DFT results

crystal	symmetry	case	theory	remark	result
NaTaO$_2$	P6$_3$/mmc, no. 194	-	PBEsol	without LO-TO splitting	highest-frequency Γ mode without LO–TO splitting 663 cm-1
MnNi2	C2/m	+1.5% uniaxial strain along [010]	PBEsol+DMFT	-	calculated band gap E$_g$ 0.0 eV